First-principles data

We ran DFT (PBEsol) on CsLuO2 in R-3m and found that its crystallographic density Dx is 8.195 g/cc, its mean nearest-neighbor separation is 2.455 Å, its lattice parameter a is 3.435 Å, its unit-cell edge length c is 20.22 Å and its average distance from the Lu site to its 6 nearest neighbors is 2.270 Å. As measured, CsLuO2 (phase not stated) has a density of 7.8 g/cm³.